First-principles data

Task: estimate the r2SCAN+rVV10 result for HgMgSi2P4 (No. 82).
Answer: bulk modulus 84 GPa

Q: What does LDA give for NbTiB4 (No. 47)?
A: The bulk modulus is 299 GPa.

Task: estimate the r²SCAN result for AlMgBO4 (No. 11).
Answer: bulk modulus 186 GPa

Task: estimate the r²SCAN result for NbLu3O7 (No. 20).
Answer: bulk modulus 159 GPa

Q: What does r²SCAN give for Ti2CN (No. 194)?
A: The bulk modulus is 273 GPa.

Q: What does r2SCAN+rVV10 give for Na2ZnZrSe4 (Cm)?
A: The bulk modulus is 40 GPa.

Task: estimate the r²SCAN result for Cu3AsTe3Se (No. 160).
Answer: bulk modulus 59 GPa

Q: What does r2SCAN+rVV10 give for SrBaSi2N4 (No. 57)?
A: The bulk modulus is 113 GPa.